ordered Au₃In₀.₇₅Al₀.₂₅ (space group P4/mmm, No. 123) by r2SCAN → density of states at the Fermi energy 0.31 per eV per atom
Sr₂MgZn₃Si₄ (space group P-4m2, No. 115) by r2SCAN → density of states at the Fermi energy 0.20 per eV per atom
GdCuSb₂ (space group P4/nmm, No. 129) by r2SCAN → density of states at the Fermi energy 0.30 per eV per atom
Ra₂ScReO₆ (space group Fm-3m, No. 225) by r2SCAN → density of states at the Fermi energy 0.41 per eV per atom
Cu5Au2Ga2 (space group P-1) by r2SCAN → density of states at the Fermi energy 0.25 per eV per atom
Ba₅Pd₂Bi (space group I4/mcm, No. 140) by r2SCAN → density of states at the Fermi energy 0.85 per eV per atom
niobium ditelluride (space group Fmm2, No. 42) by r2SCAN+rVV10 → density of states at the Fermi energy 0.38 per eV per atom
YSc₂Cu₂ (space group Cmcm, No. 63) by r2SCAN → density of states at the Fermi energy 0.88 per eV per atom
Mo₂Rh₃Zn (space group P4/mmm, No. 123) by r2SCAN → density of states at the Fermi energy 0.55 per eV per atom
Nb5Sb (space group Cmmm) by r2SCAN → density of states at the Fermi energy 0.79 per eV per atom
Ba₂MgIn₃Sn₄ (space group P-4m2, No. 115) by r2SCAN → density of states at the Fermi energy 0.28 per eV per atom
InGa3Bi (space group C2/m) by r2SCAN → density of states at the Fermi energy 0.37 per eV per atom
Nb₂NiSe₆ (space group C2/m, No. 12) by r2SCAN+rVV10 → density of states at the Fermi energy 0.20 per eV per atom
AgAu₅ (space group P4/mmm, No. 123) by r2SCAN → density of states at the Fermi energy 0.27 per eV per atom
ScZrGa₂ (space group Amm2, No. 38) by r2SCAN → density of states at the Fermi energy 0.69 per eV per atom
Zr₄Rh₂N (space group Fd-3m, No. 227) by r2SCAN → density of states at the Fermi energy 0.88 per eV per atom
LaRh4Cu (space group P-6m2) by r2SCAN → density of states at the Fermi energy 0.85 per eV per atom
NiPd₃Sn₆ (space group P2₁/c, No. 14) by r2SCAN → density of states at the Fermi energy 0.38 per eV per atom
ScMgGa₄ (space group Immm, No. 71) by r2SCAN → density of states at the Fermi energy 0.35 per eV per atom
Ba₃Ir₄Sn₄ (space group I-43m, No. 217) by r2SCAN → density of states at the Fermi energy 0.64 per eV per atom
Pd4Ge (space group P-1) by r2SCAN → density of states at the Fermi energy 0.47 per eV per atom
Ni9Ga2Sb (space group P4/mmm) by r2SCAN → density of states at the Fermi energy 0.46 per eV per atom
Y5AgAl2 (space group I4/mcm) by r2SCAN → density of states at the Fermi energy 0.74 per eV per atom
SrPdAs (space group P63/mmc) by r2SCAN → density of states at the Fermi energy 0.61 per eV per atom